Simulation summary

MgP4 [P-1], Pb_P (4-fold site), 1-in-24 replacement
functional: DFT (r2SCAN)
a-axis length: 5.152 Å
cell length b: 5.229 Å
c-axis lattice parameter: 7.635 Å
average distance from the dopant site to its 2 nearest neighbors: 2.622 Å
volumetric strain based on volume per atom: 2.994 %

ordered Hg0.625Zn0.375Te [P1], As_Te (site 2 of 8), 1-in-16 replacement
functional: DFT (r2SCAN)
a-axis length: 4.454 Å
cell length b: 10.14 Å
c-axis lattice parameter: 11.91 Å
average distance from the dopant site to its 4 nearest neighbors: 2.569 Å
volumetric strain based on volume per atom: -1.656 %

Ag2In2Te3Se [Pc]
functional: PET-OMat-S (machine-learned potential)
arithmetic mean of the Voigt and Reuss shear moduli: 12.99 GPa
Hill-averaged Young's modulus: 34.90 GPa
max. Γ phonon freq. (computed cell): 183.0 cm^-1
formation energy referenced to the Pna21 phases of AgInSe2 and AgInTe2: 3.148 meV per atom
polycrystalline Poisson's ratio ν (Hill average): 0.343
longitudinal wave speed cL in a polycrystal: 3.108 km s⁻¹

Al12Mo [Im-3], Ti_Al, x_Ti = 4.17%
functional: DFT (PBEsol)
DOS near EF (about ±0.4 eV): 0.405 states/eV per atom

Ca2Cu9Sc(100) surface [C2/m], thickness t = 8.2 Å
functional: DFT (r2SCAN)
DOS near EF (about ±0.2 eV): 0.478 states/eV per atom

monoclinic Cu2GeS3 [Cc]
functional: hybrid DFT (HSE06)
heat of formation: -0.4 eV/atom
expt.: formation enthalpy = -226 kJ/mol, or -0.39 eV/atom (298 K, EMF)

Ga2O4V [Imma], Mo_V, 1-in-4 replacement
functional: DFT (r2SCAN)
a-axis length: 5.761 Å
cell length b: 6.070 Å
c-axis lattice parameter: 8.520 Å
average distance from the dopant site to its 6 nearest neighbors: 2.122 Å
volumetric strain based on volume per atom: 2.199 %

B4Co5La2 [Fmmm], Ru_Co (site 1 of 3), 1-in-15 replacement
functional: MS-PBEl
remark: doubtful: it includes the strain energy of another functional's geometry
substitutional energy: -0.5 eV

Mo5NbP7Ta [P3m1]
functional: DFT (r2SCAN)
a-axis length: 3.259 Å
c-axis lattice parameter: 22.56 Å

MnNi3(100) surface [I4/mmm], thickness t = 7.0 Å
functional: BEEF-vdW
remark: not the ground state; doubtful: it includes the strain energy of another functional's geometry
surface energy σ: 2.0 J/m^2

Sr4PbS5 [I4/mmm]
functional: optB86b-vdW
average electron effective mass: 0.23 m_0

Mg6Pd2Zn(11-20) surface [P-3m1], thickness t = 6.9 Å
functional: DFT (r2SCAN)
calculated band gap: 0.0 eV

Ta4Rh5 [I4/mmm], (100) surface, 16.8 Å film
functional: DFT (r2SCAN)
nearest-neighbor distance averaged over all atoms: 2.615 Å
slab thickness between the outermost nuclei: 15.72 Å
shortest interatomic distance: 2.512 Å

BaEu2NiO5(100) surface [Immm], thickness t = 3.8 Å
functional: DFT (PBEsol)
magnetization M: 1.6 μB per atom

CdHg2SeTe2 [Imm2], neutral Te interstitial, 30-atom cell
functional: r²SCANh
calculated largest spacing between adjacent energy levels near the Fermi level: 0.714 eV
calculated HOMO-LUMO gap: 0.714 eV

GaHfPt6 [P4/mmm], neutral Ga_Pt (next to 4 Hf and 8 Pt), 32-atom simulation cell, with respect to the elemental phases
functional: DFT (r2SCAN)
E_form: 0.2 eV

ordered Mg0.5Cd0.5S [Pmc21], neutral Mg_Cd, periodic cell with 32 atoms
functional: HISS
calculated largest spacing between adjacent energy levels near the Fermi level: 3.853 eV
calculated HOMO-LUMO gap: 3.853 eV

KO2Y [P63/mmc]
functional: TM
calculated direct gap Eg,dir: 4.004 eV

CGe2Si [Pm], neutral V_Si (next to 2 Ge and 2 Si), 24-atom simulation cell, with respect to the elemental phases
functional: hybrid DFT (HSE06)
remark: doubtful: it includes the strain energy of another functional's geometry
E_form: 1.5 eV

Te3Tl2(010) surface [C2/c], thickness t = 9.7 Å
functional: DFT (PBEsol)
surface energy σ: 0.3 J/m^2

Au2CuSn3(010) surface [Cmcm], thickness t = 11.2 Å
functional: DFT (PBEsol)
DOS near EF (about ±0.2 eV): 0.478 states/eV per atom

Co2GeMoSi2Ti3 [Pm]
functional: SevenNet-0 (machine-learned potential)
heat of formation: -0.8 eV/atom

Ga4La2ScZn3 [C222], Sn_Zn (4-fold site), 1-in-9 replacement
functional: r²SCAN+SOC
remark: doubtful: it includes the strain energy of another functional's geometry
substitutional energy: -0.5 eV

AgS4SrTa(001) surface [P21/m], thickness t = 7.7 Å
functional: DFT (r2SCAN)
nearest-neighbor distance averaged over all atoms: 2.398 Å
slab thickness between the outermost nuclei: 8.114 Å
shortest interatomic distance: 2.255 Å